r²SCAN+rVV10 with HSE06 band edges predicts that an arsenic atom occupying a selenium lattice site in orthorhombic bismuth selenide in Pnma (Wyckoff position 4c at (0.37, 0.25, 0.55)) has a photoluminescence linewidth at 300 K for recombination of a conduction-band electron with the defect in charge state 0 of 0.36 eV.
r²SCAN with HSE06 band edges gives an iron atom occupying a zinc lattice site in SrZnPF in P4/nmm a photoluminescence linewidth at 300 K for recombination of a conduction-band electron with the defect in charge state +1 of 0.30 eV.
r²SCAN with HSE06 band edges gives O vacancy in Ca6SnO8 in Fm-3m (site 24e at 0.22 0 0) (remark: further charges may be stable) a 300 K emission peak width (FWHM) for capture of a VBM hole by the +1 charge state of 0.66 eV.
r²SCAN with HSE06 band edges gives a chlorine atom occupying an oxygen lattice site in ZnSeO3 (zinc selenite) in Pnma (8d site (0.19, 0.08, 0.37)) a 300 K emission peak width (FWHM) for capture of a VBM hole by the 0 charge state of 0.65 eV.